Calculated properties

WIr2Ga (space group P4/mmm) by HSE06 (remark: doubtful: it includes the strain energy of another functional's geometry) -> ΔEf -0.49 eV/atom
ZnCd2C3N6 (space group No. 12) by PBEsol (remark: without LO-TO splitting) -> highest phonon wavenumber at q = 0 (without LO–TO splitting) 2024 cm⁻¹
TaRuCo (space group No. 194) by PET-OMat-S (machine-learned potential) -> C44 75.22 GPa, polycrystalline Poisson's ratio ν (Hill average) 0.326, vL (polycrystal) 5.217 km/s, S-wave velocity of the polycrystalline material 2.652 km/s, Debye temperature from elastic constants 368.0 K
Cd6S3SeTe2 (space group No. 156) by PBEsol -> lowest zone-centre optic mode frequency (negative when imaginary) 20.28 cm⁻¹, mean κ_lat (T = 300 K) 2.794 W/m-K, κL perpendicular to c at 300 K 3.117 W/m-K, mean κ_lat of the monoisotopic crystal at T = 300 K 2.836 W/m-K
CuV2O6 (space group No. 2), +0.5% uniaxial strain along [001] by MACE-MPA-0+D3(BJ) (machine-learned potential) -> volume 12.4 Å3/atom
BaMnWO6 (space group No. 149) by LAK -> net magnetization 0.33 Bohr magnetons per atom
Mg3WAs3 (space group No. 63) by HSE12s -> calculated energy band gap 0.00 eV
Tl2HSBr (space group No. 11), -2% uniaxial strain along [100] by r2SCAN -> unit-cell parameter a 6.469 Å, lattice parameter b 4.699 Å, c-axis lattice parameter 9.358 Å, ρ_calc 6.432 g cm⁻³, ⟨dNN⟩ 2.393 Å, shortest Tl–X distance (X in the first shell) 3.098 Å
Sc2ZrZn (space group No. 123) by PBEsol -> C33 103.8 GPa, C44 59.89 GPa, polycrystalline Poisson's ratio ν (Hill average) 0.274, vL (polycrystal) 5.136 km/s, S-wave velocity of the polycrystalline material 2.866 km/s, Debye temperature from elastic constants 348.1 K
ZrSnO4 (space group No. 65) by r2SCAN -> ΔEf -2.81 eV/atom
Li2SnO3 (space group No. 65), +2.4% uniaxial strain along [100] by rigid-ion Morse (force field) -> strain energy 4.814 meV atom⁻¹, axial stress under uniaxial loading (tensile positive) 5.931 GPa
ordered Sc2Si0.5Ge0.5S (space group No. 119) by r2SCAN -> volume 19.3 Å3/atom
ordered Sn0.5Ge2.5N4 (space group No. 216), +0.8% biaxial strain in the (001) plane by PBEsol -> strain energy 1.352 meV atom⁻¹, ⟨σ∥⟩ (tension positive) 2.546 GPa
Cu2CdSiS2Te2 (space group No. 5), +2% uniaxial strain along [001] by PET-OMat-S (machine-learned potential) -> volume 23.8 Å3/atom
HfCoNiSi3 (space group No. 160) by PBEsol -> lowest zone-centre optic mode frequency (negative when imaginary) 112.4 cm⁻¹
HfPdAgCd (space group No. 216) by HSE06 -> K0 129 GPa
TiSiC2 (space group No. 115), at 6 GPa by PET-OMat-S (machine-learned potential) -> volume 11.6 Å3/atom
Au2AgPd3In2 (space group No. 21) by PBEsol -> ρ_calc 13.11 g cm⁻³, ⟨dNN⟩ 2.823 Å, unit-cell parameter a 5.654 Å, lattice parameter b 8.325 Å, c-axis lattice parameter 5.653 Å, ⟨dNN⟩ (Pd site, 12-fold coordination) 2.867 Å
Cs2GeCl5Br (space group I4mm) by vdW-DF2 -> volume 32.6 Å3/atom
ordered Cs1.5Rb0.5S (space group No. 115), at 0.5 GPa by mBEEF -> calculated min. direct gap 2.546 eV
ordered MgS0.2Se0.8 (space group No. 160) by r2SCAN -> lowest zone-centre optic mode frequency (negative when imaginary) 38.26 cm⁻¹, average electronic part of the relative permittivity 4.152, n∞ (orientational average) 2.038, birefringence (ne − no) -0.002
PbGe2SeTe2 (space group No. 156) by SCAN+rVV10 -> ΔEf -0.20 eV/atom
Sr4N2HI (space group R-3m) by HSE06 -> calculated min. direct gap 2.911 eV, arithmetic mean of the Voigt and Reuss shear moduli 28.74 GPa, isotropic Young's modulus in the Voigt–Reuss–Hill (VRH) scheme 70.74 GPa, C11 97.42 GPa, C12 29.31 GPa, C13 19.56 GPa
ordered Ti2In0.5Ga0.5 (space group No. 12) by AM05 -> electronic density of states near the Fermi level (within about 0.2 eV) 0.872 states/eV per atom